Simulation summary

B3LYP-D4/C-PCM with 12 explicit outer waters gives the aqueous species TiO(C9H6NO)(OH)3²⁻ (octahedral, singlet, ligand bound by 1 phenolic O and 1 ring N; ligand, in any protonation state: 8-hydroxyquinolinate) a mean Ti–O(phenolic) bond length of 2.242 angstrom, an average Ti–N bond distance to the ligand ring of 2.264 angstrom, an average Ti–O(oxo) bond length of 1.710 angstrom, an average Ti–OH bond length of 1.978 angstrom, a number of H-bonds donated to outer-shell waters of 1 and a total number of HBs accepted from the outer solvating waters of 9.